Simulation summary

Ni3O4Zn in R-3m, #166
functional: vdW-DF
conduction-band effective mass: 1.30 mₑ

ordered Sc0.8In0.2N in R-3m, #166, -1.5% uniaxial strain along [11-20]
functional: PBEsol
remark: doubtful: the gap is so narrow that the bands may be inverted
conduction-band effective mass: 0.34 mₑ

alpha-vanadium pentoxide, +1.5% biaxial strain in the (100) plane
functional: r2SCAN
conduction-band effective mass: 2.84 mₑ

LuHf2NbO8 in Cmm2
functional: LDA
remark: doubtful
conduction-band effective mass: 1.05 mₑ

FeH6MgPb in F-43m, #216, at 4 GPa
functional: revPBE
conduction-band effective mass: 0.83 mₑ

Cd2ZnSeTe2 in P3m1, +1.5% biaxial strain in the (0001) plane
functional: PBEsol
conduction-band effective mass: 0.06 mₑ

ordered Sc0.5In0.5N in P4/mmm, #123
functional: LDA
conduction-band effective mass: 0.10 mₑ

HfO8Ti2Zr in Cmm2, #35
functional: AM05
remark: doubtful: the result may have an error that comes from the set-up or the analysis
conduction-band effective mass: 1.81 mₑ

ZrGeSi2O8 in P3, at 2 GPa
functional: PBE
conduction-band effective mass: 0.71 mₑ

Pb2ZrTiO6 (PZT 50/50) in P4mm, #99, +1.2% biaxial strain in the (001) plane
functional: GLLB-SC
remark: doubtful
conduction-band effective mass: 1.12 mₑ

Al2AsInSb2 in Cm, #8
functional: r2SCAN+SOC
conduction-band effective mass: 0.09 mₑ

CdZrO3 in R3c
functional: PBE
conduction-band effective mass: 0.41 mₑ